Calculated properties

G0W0@ωB97X-D3(BJ)//ωB97X-D3(BJ) run on gaseous IMe, name: 1,3-dimethylimidazol-2-ylidene finished: binding energy of occupied level 1 (counted from the highest, with levels of like energy grouped) = 8.5 eV, binding energy of occupied level 2 (counted from the highest, with levels of like energy grouped) = 8.7 eV, binding energy of occupied level 3 (counted from the highest, with levels of like energy grouped) = 9.9 eV, binding energy of occupied level 4 (counted from the highest, with levels of like energy grouped) = 13.3 eV, binding energy of occupied level 5 (counted from the highest, with levels of like energy grouped) = 13.5 eV, binding energy of occupied level 6 (counted from the highest, with levels of like energy grouped) = 13.8 eV
G0W0@ωB97X-D3(BJ)//ωB97X-D3(BJ) run on gaseous IrF3(OH), name: trifluoro(hydroxo)iridium (remark: not checked against measurements) finished: binding energy of occupied level 1 (counted from the highest, with levels of like energy grouped) = 11.6 eV, binding energy of occupied level 2 (counted from the highest, with levels of like energy grouped) = 11.8 eV, binding energy of occupied level 3 (counted from the highest, with levels of like energy grouped) = 12.2 eV, binding energy of occupied level 4 (counted from the highest, with levels of like energy grouped) = 12.6 eV, binding energy of occupied level 5 (counted from the highest, with levels of like energy grouped) = 12.7 eV, binding energy of occupied level 6 (counted from the highest, with levels of like energy grouped) = 13.2 eV
G0W0@ωB97X-D3(BJ)//ωB97X-D3(BJ) run on gaseous AlH(CF3), name: hydrido(trifluoromethyl)aluminium (remark: not checked against measurements) finished: binding energy of occupied level 1 (counted from the highest, with levels of like energy grouped) = 8.9 eV, binding energy of occupied level 2 (counted from the highest, with levels of like energy grouped) = 11.4 eV, binding energy of occupied level 3 (counted from the highest, with levels of like energy grouped) = 11.8 eV, binding energy of occupied level 4 (counted from the highest, with levels of like energy grouped) = 13.8 eV, binding energy of occupied level 5 (counted from the highest, with levels of like energy grouped) = 14.5 eV, binding energy of occupied level 6 (counted from the highest, with levels of like energy grouped) = 14.9 eV
G0W0@ωB97X-D3(BJ)//ωB97X-D3(BJ) run on gaseous HfF4(SMe2), name: (dimethyl sulfide)tetrafluorohafnium (remark: not checked against measurements) finished: binding energy of occupied level 1 (counted from the highest, with levels of like energy grouped) = 10.6 eV, binding energy of occupied level 2 (counted from the highest, with levels of like energy grouped) = 12.6 eV, binding energy of occupied level 3 (counted from the highest, with levels of like energy grouped) = 14.0 eV, binding energy of occupied level 4 (counted from the highest, with levels of like energy grouped) = 14.1 eV, binding energy of occupied level 5 (counted from the highest, with levels of like energy grouped) = 14.5 eV, binding energy of occupied level 6 (counted from the highest, with levels of like energy grouped) = 15.1 eV